We ran HSE06 on an O vacancy with added NH near the interface of amorphous Al2O3 on amorphous In3GaZn2O8 (0.4 Å into the amorphous In3GaZn2O8 from interface 1) (remark: one site in one model; the glass itself may hold the carrier; includes a wider rearrangement of the stack; this method missed its lab check) and found that its transition level above valence band of amorphous In3GaZn2O8 (+4/+3) is 0.43 eV and its transition level above valence band of amorphous In3GaZn2O8 (+3/0) is 1.61 eV.

When Cu$_{5}$Ca in No. 191 (r2SCAN structure) is calculated with LAK, the product ρλ of resistivity and mean free path (constant mean free path, along a) is 12.1 ×10⁻¹⁶ Ω m², the product ρλ of resistivity and mean free path (constant mean free path, along c) is 6.74 ×10⁻¹⁶ Ω m² and the product ρλ of resistivity and mean free path (constant mean free path, from the conductivity's mean over directions) is 9.58 ×10⁻¹⁶ Ω m².

We ran HSE06 on the lithium interstitial paired with carbon at the oxygen position in baddeleyite-type HfO$_{2}$ (in its lowest form at each charge) (remark: not checked against measurements) and found that its change in formation energy at a hydrostatic volume change of -1.5% (charge +1, Fermi level at the valence band top) is 181 meV, its change in formation energy at a hydrostatic volume change of +1.5% (charge +1, Fermi level at the valence band top) is -200 meV, its change in formation energy at -2% biaxial strain in the (001) plane (charge +1, Fermi level at the valence band top) is -4 meV, its change in formation energy at +2% biaxial strain in the (001) plane (charge +1, Fermi level at the valence band top) is -121 meV, its change in formation energy at -1% strain under uniaxial stress along [100] (charge +1, Fermi level at the valence band top) is -28 meV and its change in formation energy at +1% strain under uniaxial stress along [100] (charge +1, Fermi level at the valence band top) is 26 meV.

We ran CCSD(T) with measured sublimation enthalpies on the reaction Ir(EtCp)(CO)2(g) → Ir(s) + 19/20 cyclo[C(CHCH3)CHCHCHCH](g) + 2 CO(g) + 7/20 CH4(g) and found that its reaction enthalpy at 298 K is 1.72 eV.

We ran RPBE + defect scattering theory on zirconium at the silicon position in NiSi in No. 62 (remark: not checked against measurements) and found that its residual resistivity in the dilute limit (averaged over directions) is 21.6 μΩ cm per at.%.

We ran r²SCAN+rVV10 on Mg/Zr co-doped rocksalt GaN with 4.17% Mg and 4.17% Zr on the cation sites (stress-free, one quasi-random Ga44Mg2Zr2N48 cell) and found that its volume per cation site is 19.01 Å³.

We ran PBEsol on t-phase (P42/nmc) HfO$_{2}$ with an uncompensated O-vacancy concentration of 1.56% of O sites (clamped to the polar phase's (111) plane at +2% biaxial strain, in its own lowest orientation, Hf32O63 cell) (remark: the same calculation in r2SCAN+rVV10 missed its lab check; the tetragonal cell is distorted, and is tetragonal only on average) and found that its energy relative to the polar Pca21 film is 43.1 meV per formula unit.

When Mo$_{3}$Al$_{8}$ in No. 12 is calculated with r2SCAN (remark: not checked against measurements; it has a gap in HSE06, so may be no metal), the ballistic conductance per area (across the (111) plane) is 0.0145 ×10¹⁵ S/m² and the ballistic conductance per area (mean over all planes) is 0.0166 ×10¹⁵ S/m².

We ran r²SCAN+rVV10 in VASP on Pt(MeCp)Me3 adsorbed on bare bixbyite In2O3(111) (coverage 0.56 per nm², intact) (remark: not checked against measurements) and found that its adsorption energy (negative if bound) is -1.30 eV.

We ran optB88-vdW//rev-vdW-DF2 on the dissociation of adsorbed SiF$_{4}$ into adsorbed SiF$_{3}$ and F on Mo(110) (remark: not checked against measurements) and found that its reaction energy (each species adsorbed separately) is -0.94 eV.

We ran r2SCAN on a Ga atom (neighbours O at 1.83, 1.84 and 1.86 Å; nearest metal Ga at 3.06 Å; 1.82 Å from the defect) with the most spin in its sphere at an O vacancy (charge +1; the missing O was bonded to 2 In and 1 Ga; nearest metals Ga at 1.8 Å, In at 2.3 Å, In at 2.4 Å, Ga at 3.2 Å and In at 3.4 Å) in reduced-density amorphous InGaZnO$_{4}$ (ρ = 5.24 g cm⁻³) (remark: not checked against measurements; a learned potential made the glass; this method's Ga and In couplings were 30 to 70% too small in two measured radicals; the isotropic part lacks core polarization; this form is never the stable one in HSE06) and found that its isotropic ⁶⁹Ga hyperfine coupling is 2119 MHz, its principal ⁶⁹Ga hyperfine value (smallest in size) is 2051 MHz, its principal ⁶⁹Ga hyperfine value (middle in size) is 2054 MHz and its principal ⁶⁹Ga hyperfine value (largest in size) is 2251 MHz.

When the band of the scissor of SH2 bonded to Zn (4 modes per cell) on one-third dissociated H$_{2}$S monolayer on zinc-blende ZnS(110) (one molecule per surface Zn, fragments SH and H) (1.2 nm² cell) is calculated with rev-vdW-DF2, the harmonic wavenumber (intensity-weighted mean) is 1129 cm-1.